Computed values

According to r2SCAN, extra H atom at an interstitial site near the amorphous HfO2/amorphous In3GaZn2O8 interface (depth 0.1 Å in a-HfO2 from interface 2, 1 O bonds at charge +1, 1 Hf + 1 In bonds at charge -1, Fermi level at the a-In3GaZn2O8 valence-band maximum, referenced to H2 molecules) (remark: one site in one model; its depth differs with its charge; not checked against measurements) has a formation energy (charge -1) of 2.92 eV. According to rev-vdW-DF2, CHC on CN/Ru(0001) at a precoverage of 3.9 CN/nm² (surface cell area 1.02 nm²) (remark: this method missed its lab check on clean surfaces) has a formation energy (against CH4(g) and H2(g)) of 2.40 eV and a change in adsorption energy from the clean surface (positive if weaker) of 0.56 eV. At the rev-vdW-DF2 level, CHNH on the N/Ti-terminated (100) surface of TiN (remark: this method missed its lab check) shows a formation energy (against CH4(g), NH3(g) and H2(g)) of 1.84 eV. At the HSE06 level, interstitial H in amorphous In-Ga-Zn oxide (In:Ga:Zn = 1:4:1) (mean over 6 sites with 1 Ga + 1 Zn around the hydroxyl's O, Fermi level at the conduction band minimum, against ½H2) (remark: a learned potential made the glass; not checked against measurements) shows a formation energy (charge +1) of -0.43 eV. According to optB88-vdW//rev-vdW-DF2, CHCHCHCCH on Si-terminated hexagonal MoSi2(10-11) (remark: the same calculation in rev-vdW-DF2 missed its lab check) has a formation energy (against CH4(g) and H2(g)) of 5.10 eV. At the optB88-vdW//rev-vdW-DF2 level, Ti(N(CH3)2)Cp adsorbed on Si-terminated C54-TiSi2(111) (remark: the same calculation in rev-vdW-DF2 missed its lab check) shows a formation energy (against Ti(s), CH4(g), NH3(g) and H2(g)) of 4.39 eV. At the DD-PBE0 level, amorphous indium zinc oxide (In:Zn = 1:3 in atomic ratio) with interstitial oxygen (at a site where it rests at charge 0 as a peroxide ion, with O bonded to Zn at 1.98 Å, Zn at 2.04 Å, Zn at 2.42 Å, and O bonded to Zn at 1.98 Å, Zn at 2.04 Å, Fermi level at the conduction band minimum, against ½O2) (remark: a learned potential made the glass; not checked against measurements, and a related check on crystals missed; a single hole may be bound too weakly; one site in one model) shows a formation energy (charge -1) of 0.76 eV. According to HSE06, a substitutional nitrogen impurity (N_O) in amorphous InGaZnO4 prepared by melt quenching at 270 K/ps (O position, pre-defect bond distances (Å): 1.87 (Ga), 2.03 (Zn), 2.05 (Zn), 2.26 (In), EC − EF = 0, ref. ½N2 and ½O2) (remark: a learned potential made the glass; not checked against measurements, and a related check on crystals missed; a single hole may be bound too weakly; one site in one model) has a formation energy (charge 0) of 4.93 eV. According to HISS, C on Si's site near the interface of nitrided SiO2 on 4H-SiC(11-20) (6.8 Å into the 4H-SiC from interface 2, at a site bonded to 4 C, Fermi level at the VBM of 4H-SiC, against graphite and Si) (remark: one site in one model; not checked against measurements) has a formation energy (charge 0) of 4.08 eV. According to optB86b-vdW on r²SCAN geometries, a neutral tungsten vacancy (VW) in W2C [P-31m] (remark: not checked against measurements) has a formation energy (against bulk W) of 1.73 eV. According to optB88-vdW//rev-vdW-DF2, IrO(EtCp) adsorbed on Ir(211) (remark: the same calculation in rev-vdW-DF2 missed its lab check) has a formation energy (against Ir(s), CH4(g), H2O(g) and H2(g)) of 5.29 eV. At the RPBE//rev-vdW-DF2 level, SiClI adsorbed on Si-terminated MnP-type RhSi(011) (axes b < a < c) (remark: the same calculation in rev-vdW-DF2 missed its lab check) shows a formation energy (against HCl(g), SiH4(g), HI(g) and H2(g)) of -2.06 eV. At the optB88-vdW//rev-vdW-DF2 level, CH2N on the Al/Ni-terminated (110) surface of NiAl (remark: the same calculation in rev-vdW-DF2 missed its lab check) shows a formation energy (against CH4(g), NH3(g) and H2(g)) of 1.12 eV. At the rev-vdW-DF2 level, CH3CH2CH2CH2 on the Al-terminated (110) surface of Al3Ti (remark: this method missed its lab check) shows a formation energy (against CH4(g) and H2(g)) of 2.30 eV. At the HSE06 level, amorphous indium gallium zinc oxide (In:Ga:Zn = 4:1:1 in atomic ratio) with interstitial chlorine (at a site where it rests at charge -1 as a chloride ion, with Cl bonded to In at 2.61 Å, In at 2.65 Å, In at 2.91 Å, In at 2.92 Å, Fermi level at the conduction band minimum, against ½Cl2) (remark: a learned potential made the glass; not checked against measurements; one site in one model; includes a lasting rearrangement of the glass) shows a formation energy (charge -1) of -0.08 eV. According to r²SCAN+rVV10//rev-vdW-DF2, Ni(Me-amd) adsorbed on Ni/Si-terminated NiSi(111) (Me-amd: N,N'-dimethylacetamidinate) (remark: the same calculation in rev-vdW-DF2 missed its lab check) has a formation energy (against Ni(s), CH4(g), NH3(g) and H2(g)) of 2.32 eV.